P42/mnm MnO2(101) on Pnnm RuP2(010), fit 2; r2SCAN+rVV10; work of separation: 2.32 J/m²; shortest distance across: 1.54 Å; interface dipole: 1.47 eV
film of Mg3Sb2 (10-11) on TiO2 (101) (P42/mnm); r2SCAN+rVV10; work of separation: 1.04 J/m²; shortest distance across: 2.00 Å; interface dipole: -0.591 eV
film of FeP2 (101) on cubic ZnS (110); r2SCAN+rVV10; work of separation: 0.939 J/m²; shortest distance across: 2.21 Å; interface dipole: 0.00172 eV
Immm Na2PtO2(011) on I4/mmm Ba4Sb2O(001); r2SCAN+rVV10; work of separation: 0.979 J/m²; shortest distance across: 2.68 Å; interface dipole: -2.16 eV
film of Pd2Si (10-10) on ThSiO4 (100); r2SCAN+rVV10 (remark: this method failed a lab check: work of separation); work of separation: 1.26 J/m²
film of CuS2 (100) on YbHg (100); r2SCAN+rVV10; work of separation: 4.39 J/m²; shortest distance across: 2.60 Å; contact potential: 2.03 eV
Pm-3n Mo3Ge(100) on I4/mmm Ba2ZrS4(001); r2SCAN+rVV10 (remark: this method failed a lab check: work of separation); work of separation: 1.71 J/m²
film of InP (110) on BaS (100); r2SCAN+rVV10; work of separation: 0.421 J/m²; shortest distance across: 2.59 Å; interface dipole: 1.58 eV
film of NiAl (110) on CaP (10-10); r2SCAN+rVV10 (remark: this method failed a lab check: work of separation); work of separation: 1.71 J/m²
film of Rb2ZnCl4 (011) on MgTe (10-10), coincidence cell 2; r2SCAN+rVV10; work of separation: 0.388 J/m²; shortest distance across: 2.48 Å; interface dipole: -0.759 eV
Fd-3m ScNi2(111) on P4/nmm PrOCl(001); r2SCAN+rVV10 (remark: this method failed a lab check: work of separation); work of separation: 0.693 J/m²
Fm-3m LiI(110) on I-42d CuInS2(101); r2SCAN+rVV10; work of separation: 0.594 J/m²; shortest distance across: 2.35 Å; interface dipole: -1.01 eV